{"compound": "hydroxylated α-cristobalite SiO2(101) (single silanols, 4.9 OH/nm²)", "system": "band of the O-H stretch of weakly hydrogen-bonded OH bonded to Si (the 2nd highest in wavenumber of 3 such; one mode per cell) at the reacting site after the step Zr-O-H* + HfCl4 → Zr-O-HfCl3* + HCl (earlier: ZrCl4 binds at O-H and loses Cl as HCl, then H2O replaces the grafted group's Cl with OH, releasing HCl (three times)), 1.6 nm² cell", "method": "r2SCAN+rVV10", "remark": "not checked against measurements; the product may have lower forms", "infrared band strength per cell for out-of-plane polarisation [km/mol]": 170}
{"compound": "amorphous InGaZnO4", "system": "Ga atom (bonded to 5 O; 3.56 Å from the defect) at an O vacancy holding one H (charge -1; as H on metal; the missing O was bonded to 2 In and 1 Zn; nearest metals In at 1.8 Å, In at 1.9 Å, Zn at 2.2 Å, Ga at 2.8 Å and Ga at 3.0 Å)", "method": "r2SCAN", "remark": "such values missed their lab check; a learned potential made the glass; the structure isn't a minimum in HSE06; it may ionize in a larger cell; metals trap two of the electrons, and in HSE06 such forms are almost never as stable as charge +1", "⁷¹Ga quadrupole coupling constant (C_Q) [MHz]": 13.9, "ηQ": 0.74}
{"compound": "the reaction MoH2Cp2(g) + 16 N2H4(g) → Mo(s) + 10 HCN(g) + 22 NH3(g)", "method": "ωB97M-V with measured sublimation enthalpies", "remark": "this method missed its lab check", "heat of reaction at 298 K (ΔH) [eV]": -14.29}
{"compound": "SiH2I2_ad on the Si termination of tetragonal WSi2(112) already bearing W adatoms at an areal density of 18.5 nm⁻²", "system": "1.24 nm² cell", "method": "r2SCAN+rVV10//rev-vdW-DF2", "remark": "the same calculation in rev-vdW-DF2 missed its lab check on clean surfaces; an adsorbed state may be short-lived; it may split as it lands; the layer is metastable; it binds differently on the clean surface", "change in E_ads with respect to the pristine surface (positive = less strongly bound) [eV]": -1.62}
{"compound": "amorphous Ta3N5", "system": "reaction Ta-N + H2 → Ta-H + H-N of one molecule with one Ta-N bond, at one 2.15 Å bond picked as typical, with the attacked Ta bonded to 6 N, and the leaving N to 4 Ta at angles of 77°, 103° and 163° to the bond", "method": "r2SCAN+rVV10", "remark": "a learned potential made the glass; the attacked bond doesn't fully break", "ΔE_ZPE at the TS (vs. free gas + empty glass) [eV]": 0.18, "ΔZPE of reaction (vs. free molecule + bare glass) [eV]": 0.25}
{"compound": "reaction ScCl3* + Si* → ScCl2* + SiCl* on Sc/Si-terminated ScSi(010) (axes c < a < b)", "method": "harmonic transition-state theory on optB88-vdW//rev-vdW-DF2", "remark": "the same calculation in rev-vdW-DF2 missed its lab check on barriers; close to its periodic image, so may depend on the cell's size", "log10 k_fwd (s⁻¹ per site, unit coverages) at 200 °C": -14.5, "log10 k_fwd (s⁻¹ per site, unit coverages) at 300 °C": -9.7, "log10 k_fwd (s⁻¹ per site, unit coverages) at 400 °C": -6.3}
{"compound": "non-crystalline In–Ga–Zn oxide with [In]:[Ga]:[Zn] = 1:3:6", "system": "Zn atom (bonded to 4 O; 3.09 Å from the defect) at interstitial H (charge -1; as H on metal; nearest metals Zn at 1.7 Å, Zn at 1.9 Å, Zn at 2.0 Å, Zn at 3.1 Å and Zn at 3.4 Å)", "method": "r2SCAN", "remark": "not checked against measurements; a learned potential made the glass; usually not the lowest form at this charge; includes a lasting rearrangement of the glass; without the cell's charged background, about 0.2 eV higher per unit of positive charge; with the core hole its sign may differ", "initial-state contribution to the Zn 1s binding energy shift from the average over Zn atoms in the defect-free film [eV]": 0.19, "initial-state Zn 1s core-level shift (CLS) from the same atom's binding energy in the pristine structure [eV]": 0.20}
{"compound": "bare Ru(0001) surface", "system": "band of the symmetric stretch of H bonded to Ru and Si (mixed with the antisymmetric stretch of H bonded to Ru and Si; 2 modes per cell) at the reacting site before the step Cl* + SiH3* → SiH3Cl (earlier: SiH3Cl dissociates at its bond to Cl), 1.0 nm² cell", "method": "r2SCAN+rVV10", "remark": "not checked against measurements", "infrared band strength per cell for out-of-plane polarisation [km/mol]": 14}
{"compound": "cyclo[CCCH2CH2CCCHCH]_ads → cyclo[CCCH2CHCCCHCH]_ads + H_ads at the iridium (100) surface", "method": "r2SCAN+rVV10//rev-vdW-DF2", "remark": "the same calculation in rev-vdW-DF2 missed its lab check", "barrier height from the adsorbed reactant to the transition state [eV]": 0.89}
{"compound": "glassy Na2Si2O5", "system": "one H2O molecule, at one cell's bottleneck, in a ring of 1 Na, 5 Si and 6 O atoms, centred 2.21 Å from the nearest atom of the undisturbed glass, closest contact H to O 1.58 Å, at the transition state", "method": "r2SCAN+rVV10", "remark": "a learned potential made the glass; for the intact gas, which may also react with the glass; a lower path may be missing", "7th highest harmonic frequency of the guest (host atoms fixed) [cm^-1]": 390, "8th highest harmonic frequency of the guest (host atoms fixed) [cm^-1]": 310}
{"compound": "SiH2Cl2 adsorbed on AlN(10-10), with one F on each top Al and one H on each top N", "system": "coverage 1.08 per nm², reacted: split into SiH2FCl (with F from the surface, unbound) and Cl (on Al), 1 Si-Cl bond opened", "method": "rev-vdW-DF2//r2SCAN+rVV10", "remark": "not checked against measurements; other products may be lower", "reactive adsorption energy relative to the gas-phase molecule (negative = exothermic) [eV]": -0.58}
{"compound": "Cr at the Mo/β-Si3N4 coincidence phase boundary, (110) plane of Mo against (0001) plane of β-Si3N4", "system": "substituting on the most compressed Mo site, one solute atom per 1.05 nm², matched at 15:2 surface cells, rotated by 19.5°, Si3N4 strained by 3.6% and 1.5%", "method": "r2SCAN", "remark": "not checked against measurements; an idealized interface, with no sites tried inside the Si3N4", "solute segregation energy, referenced to a substitutional site in bulk Mo (negative values favour segregation) [eV]": -0.41}
{"compound": "(100) surface of Si0.5Ge0.5 with each dimer capped by OH at silicon and H at germanium, the groups alternating sides along the row", "system": "surface Si atom (bonded to 2 Si and Ge, and to F of the adsorbate; 2.9 Å below the adsorbate-free surface's top heavy atom) beside reacted ClF3 (split into Cl (on Si) and 3 × F (on Si)), coverage 0.82 per nm²", "method": "PBEsol ΔSCF on r2SCAN+rVV10 geometries", "remark": "one random arrangement of the alloy; other products may be lower", "binding energy Eb of the silicon 2p3/2 level with respect to the vacuum level of the surface without adsorbates (calibrated to one measured line) [eV]": 104.69, "Si 2p3/2 core-level shift with respect to the substrate line [eV]": 0.93}
{"compound": "OH⁻-induced rupture of the Si-O linkage in the Si(GeH3)3-OH cluster (a model of SiGe) in aqueous solution", "system": "3 further explicit waters, etchant at 1 mol/L, associative path", "method": "r2SCAN-D4/SMD//B3LYP-D4", "remark": "this method missed its lab check", "ΔG‡(25 °C, largest rise from reactants or any earlier minimum) [kJ mol⁻¹]": 57.6, "common logarithm of the transition-state theory (TST) rate per bond per second in 1 molar etchant at 25 °C": 2.7}
{"compound": "Ta_Ti-doped TiO2 anatase (I41/amd) at 3.12% Ti-site occupancy (9.1×10^20 cm^-3)", "system": "periodic array of neutral dopants, at the undoped r2SCAN lattice, no spin-orbit coupling", "method": "TASK on r2SCAN geometries", "remark": "not checked against measurements", "theoretical band gap of the pristine host [eV]": 2.990}
{"compound": "VN", "space_group": "P-6m2", "system": "Os on N's site, rich limits set by the pure elements or spontaneous vacancies, ignoring other compounds", "method": "RPBE on r2SCAN geometries", "remark": "not checked against measurements", "Os impurity formation energy in the V-rich limit, referenced to bulk Os [eV]": 7.94, "Os impurity formation energy in the N-rich limit, referenced to bulk Os [eV]": 9.89}